DFT results

According to r²SCAN+rVV10, adsorbed PCl₃ on bare Ir(111) (intact molecule, surface coverage 0.98 nm^-2) (remark: at best metastable, as a reacted form is lower in r2SCAN+rVV10) has a d_min(P_ads-Ir_surf) of 2.16 Å and a largest Δd(P-Cl) on adsorption of -0.013 Å.